compound, symmetry, case, method, remark, result
(211)-oriented cubic Gd₄Ru₆O₁₉ surface, I23, "O-terminated, with O (out of RuO), GdO₃ and RuO beneath", DFT-r2SCAN, -, work function 5.17 eV
C14 TiZn2, P63/mmc, "(0001) surface, ending in 3 Zn over Ti and, on the other side, ending in Ti over Zn", DFT-r2SCAN, -, mean specific surface energy 1.76 J/m2; mean surface stress (f_xx + f_yy)/2 (tension positive) 1.8 N/m
(110)-oriented cubic YNiSb surface, F-43m, "YNiSb-terminated, with YNiSb beneath, from the bulk band edges", DFT-r2SCAN, -, ionization potential 3.67 eV
cuprite (cuprous oxide), -, N_O-Mg_Cu complex, DFT-HSE06, Mg_Cu–N_O(+1) has rearranged away from the named sites, "pair binding energy ((Mg_Cu–N_O)⁺ from Mg_Cu⁺ + N_O⁰, > 0 is attractive) 0.54 eV"
germanium (Ge), -, Ga_Ge-As_Ge complex, DFT-r2SCAN, -, "pair binding energy ((As_Ge–Ga_Ge)⁰ from As_Ge⁺ + Ga_Ge⁻, > 0 is attractive) 0.51 eV"
(100)-oriented cubic Ni₂GaO₄ surface, Fd-3m, "Ga-terminated, with Ni₂O₄ beneath", DFT-r2SCAN, -, work function 5.52 eV
Ge5Si11, P1, "Sb on Ge's site, site 1a at 0.49 0.43 0.69", r²SCAN with HSE06 band edges, further charges may be stable, (0/+) charge transition level above the VBM 1.05 eV; (0/+) charge transition level below the CBM 0.02 eV
(001)-oriented tetragonal Eu₃Bi₂S₄F₄ surface, I4/mmm, "BiS-terminated, with S beneath", r²SCAN+rVV10, -, site-projected magnetic moment of the outermost Eu atoms 6.64 μ_B
orthorhombic AgNb₃O₈, Ibam, "C_O, site 8j at 0.01 0.17 0", r²SCAN with HSE06 band edges, further charges may be stable, "PL FWHM (300 K, hole capture, initial charge -2) 0.45 eV"
(0001)-oriented trigonal BiSiTe₃ surface, P-31m, "terminated by 3 Te, with Si beneath", r²SCAN+rVV10, -, displacement of surface tellurium atoms away from the middle of the slab 0.01 Å
monoclinic K₃BAs₂, C2/c, "B_As, in the growth that favours it most", r²SCAN+rVV10 with HSE06 band edges, -, E_form at the VBM (q = 0) 3.04 eV; E_form at the VBM (q = -1) 4.29 eV; E_form at the VBM (q = -2) 6.79 eV
rhombohedral copper germanate (CuGeO₃), R-3, "(11-20) slab, O-terminated, with O and Ge beneath, from the bulk band edges", DFT-HSE06, -, EA 4.39 eV
monoclinic HgZn₂Te₃, Cc, "Hg_Zn, site 4a at 0.0 0.25 0.5, in the growth that favours it most", r²SCAN+rVV10 with HSE06 band edges, -, E_form at the VBM (q = 0) 0.04 eV
(001)-oriented cryolite-type sodium aluminum hexahydride surface, -, "H-terminated, with 2 Na beneath, from the bulk band edges", DFT-HSE06, -, EA 1.04 eV
TaN, P-62m, dilute Ru solute, DFT-r2SCAN, it replaces Ta, solution energy E_sol at solute saturation 2.20 eV; change in volume on solute incorporation -1.2 Å³ per solute atom
cubic sodium sulfide, -, Ni_Na, r²SCAN with HSE06 band edges, -, "PL FWHM (300 K, hole capture, initial charge 0) 0.50 eV"
(301)-oriented tetragonal MnIr₈ surface, I4/mmm, "MnIr₈-terminated, with MnIr₈ beneath", DFT-r2SCAN, -, surface energy 2.44 J/m2
ScWO4, Cmmm, "(010) surface, ending in O over ScWO2, from the bulk band edges", r²SCAN+U, -, ionization potential 6.31 eV
(100)-oriented tetragonal TiGeVO₆ surface, P4₂nm, "terminated by 3 O, with TiGeV beneath", r²SCAN+U, -, site-projected magnetic moment of the outermost V atoms 0.74 μ_B
(021)-oriented monoclinic ScAl₇N₈ surface, Cm, "ScAl₃N₄-terminated, with N beneath, from the bulk band edges", DFT-r2SCAN, -, ionization potential 5.27 eV
cubic spinel zinc indate, -, "Znᵢ, in the growth that favours it most", r²SCAN with HSE06 band edges, further charges may be stable, E_form at the VBM (q = +2) -4.11 eV; E_form at the VBM (q = +1) -1.27 eV; E_form at the VBM (q = 0) 1.65 eV
tetragonal lanthanum niobate (LaNbO₄), I4₁/a, "neutral v_La, La-rich", DFT-r2SCAN, -, formation energy 14.86 eV
rhombohedral BaAl₂Sb₂O₇, R32, "K_Ba, in the growth that favours it most", r²SCAN with HSE06 band edges, further charges may be stable, E_form at the VBM (q = 0) 2.37 eV; E_form at the VBM (q = -1) 3.56 eV
Zn2Sn2SbAs3, C2, "(001) surface, ending in Sb over Zn and, on the other side, ending in Zn over As", r²SCAN+rVV10, -, mean specific surface energy 0.82 J/m2; mean surface stress (f_xx + f_yy)/2 (tension positive) 1.4 N/m
(10-10)-oriented hexagonal Co₂Al₅ surface, P6₃/mmc, "terminated by a half-occupied layer of Al, with Al beneath", DFT-r2SCAN, -, work function 4.37 eV
Cu2InGaSe4, I-4, "(101) surface, ending in Cu over Se and Cu, from the bulk band edges", DFT-r2SCAN, -, EA 4.76 eV
YOF, Pnma, interstitial Y, DD-RSH-CAM, -, (2+/3+) charge transition level above the VBM 5.65 eV; (2+/3+) charge transition level below the CBM 2.86 eV; (+/2+) charge transition level above the VBM 5.95 eV; (+/2+) charge transition level below the CBM 2.56 eV; (0/+) charge transition level above the VBM 7.25 eV; (0/+) charge transition level below the CBM 1.26 eV
half-Heusler TiNiSn, F-43m, "neutral Ti vacancy, Ti-rich", DFT-r2SCAN, -, formation energy 4.17 eV
(110)-oriented tetragonal Cd₂SnSiP₄ surface, I-4, "CdSiP₂-terminated, with P beneath, from the bulk band edges", DFT-HSE06, -, ionization potential 5.87 eV
AgBiP2Se6, R-3, "F on Se's site, site 18f at 0.0 0.37 0.63, in the growth that favours it most", r²SCAN+rVV10 with HSE06 band edges, -, E_form at the VBM (q = +1) 0.24 eV; E_form at the VBM (q = -1) 1.98 eV
(110)-oriented monoclinic Ba₃Zn₆Si₄TeO₂₀ surface, C2/m, "terminated by O (out of ZnO), with Te, O, ZnO and O beneath, from the bulk band edges", DFT-r2SCAN, -, EA 2.59 eV
hexagonal BaAgAs, P6₃/mmc, "Asᵢ, in the growth that favours it most", r²SCAN+rVV10 with HSE06 band edges, further charges may be stable, E_form at the VBM (q = 0) 1.63 eV; E_form at the VBM (q = -1) 1.63 eV; E_form at the VBM (q = -2) 2.61 eV; E_form at the VBM (q = -3) 3.68 eV